Computed values

formula & symmetry & functional & first-shell As bond distance (max.) [Å] \\
\hline
InB5As6 & Amm2 & rev-vdW-DF2 & 2.094 \\